Simulation summary

Mo3Se5Te, 2D sheet | DFT (PBEsol) (remark: doubtful) | IP 5.11 eV